{"compound": "Ca- and W-codoped o-Hf0.5Zr0.5O2 (Pca2₁), Ca at 3.12% and W at 3.12% of the cation sublattice", "system": "stress-free, one quasi-random Hf15Zr15CaWO64 cell", "method": "r²SCAN+rVV10", "effective coordination number of Ca": 6.8, "mean bond length of Ca [Å]": 2.296, "effective coordination number of Hf": 6.7, "mean bond length of Hf [Å]": 2.131, "effective coordination number of Zr": 6.7, "mean bond length of Zr [Å]": 2.141}